Q: What does LAK on r²SCAN geometries give for an O atom (bonded to 2 In and 2 Zn at 1.94 to 2.41 Å) in InGaZnO₄ (amorphous, low density, 5.24 g/cm³) (defect-free, quenched sample 4) (remark: such values missed their lab check; a learned potential made the glass)?
A: The nuclear quadrupole coupling constant C_Q of ¹⁷O is 2.43 MHz.

Task: estimate the HSE06 on r²SCAN geometries result for an O atom (bonded to 2 In and 2 Zn at 2.03 to 2.25 Å) in amorphous In-Ga-Zn oxide (In:Ga:Zn = 2:1:1) (defect-free, quenched sample 4) (remark: such values missed their lab check; a learned potential made the glass).
Answer: nuclear quadrupole coupling constant C_Q of ¹⁷O 3.20 MHz

Q: What does HSE06 on r²SCAN geometries give for an O atom (bonded to 4 In; 2.97 Å from the defect) at interstitial H (charge +1; as a hydroxyl; nearest metals In at 2.7 Å, In at 2.7 Å, In at 2.8 Å, In at 2.8 Å and In at 2.9 Å) in amorphous In-Ga-Zn oxide (In:Ga:Zn = 10:1:1) (remark: such values missed their lab check; a learned potential made the glass)?
A: The nuclear quadrupole coupling constant C_Q of ¹⁷O is 1.44 MHz.

Q: What does r2SCAN meta-GGA give for an O atom (bonded to 1 In and 2 Ga; 2.21 Å from the defect) at interstitial H (charge -1; as a hydroxyl; nearest metals In at 2.6 Å, In at 2.6 Å, Ga at 2.7 Å, Zn at 2.8 Å and In at 3.1 Å) in In-Ga-Zn oxide (amorphous, 3:1:2 metal atomic ratio) (remark: such values missed their lab check; a learned potential made the glass; it may ionize in a larger cell; metals trap two of the electrons, and in HSE06 such forms are almost never as stable as charge +1)?
A: The nuclear quadrupole coupling constant C_Q of ¹⁷O is 5.82 MHz and the electric field gradient asymmetry parameter is 0.52.

Task: estimate the HSE06 on r²SCAN geometries result for an O atom (of a hydroxyl; neighbours In at 2.23 Å (which has 6 O), In at 2.25 Å (6 O); H at 0.986 Å; 0.99 Å from the defect) at interstitial H (charge -1; as a hydroxyl; nearest metals Ga at 2.3 Å, In at 2.6 Å, In at 2.7 Å, Ga at 2.7 Å and In at 2.9 Å) in In-Ga-Zn oxide (amorphous, 2:2:1 metal atomic ratio) (remark: such values missed their lab check; a learned potential made the glass; the structure isn't a minimum in HSE06; metals trap two of the electrons, and in HSE06 such forms are almost never as stable as charge +1).
Answer: nuclear quadrupole coupling constant C_Q of ¹⁷O -4.97 MHz and electric field gradient asymmetry parameter 0.29

Task: estimate the LAK on r²SCAN geometries result for an O atom (bonded to 1 Ga and 3 Zn; 2.60 Å from the defect) at interstitial H (charge -1; as H on metal; nearest metals Ga at 1.6 Å, Zn at 1.9 Å, Zn at 2.3 Å, In at 3.0 Å and Zn at 3.2 Å) in amorphous In-Ga-Zn oxide (In:Ga:Zn = 1:1:2) (remark: such values missed their lab check; a learned potential made the glass; usually not the lowest form at this charge; includes a lasting rearrangement of the glass).
Answer: nuclear quadrupole coupling constant C_Q of ¹⁷O -1.42 MHz

Q: What does r2SCAN meta-GGA give for an O atom (bonded to 4 Zn; to 1 In and 3 Zn without the defect; 2.23 Å from the defect) at interstitial H (charge -1; as a hydroxyl; nearest metals Zn at 2.4 Å, Zn at 2.5 Å, Zn at 2.5 Å, Zn at 2.5 Å and Zn at 2.6 Å) in amorphous In-Zn-O with In:Zn = 1:5 (remark: such values missed their lab check; a learned potential made the glass; it may ionize in a larger cell; metals trap two of the electrons, and in HSE06 such forms are almost never as stable as charge +1)?
A: The nuclear quadrupole coupling constant C_Q of ¹⁷O is 1.95 MHz and the electric field gradient asymmetry parameter is 0.64.

Task: estimate the r²SCAN with semicore states result for an O atom (bonded to 1 In, 1 Ga and 2 Zn at 1.84 to 2.27 Å) in amorphous In-Ga-Zn oxide (In:Ga:Zn = 4:2:3) (defect-free, quenched sample 5) (remark: such values missed their lab check; a learned potential made the glass).
Answer: nuclear quadrupole coupling constant C_Q of ¹⁷O -4.52 MHz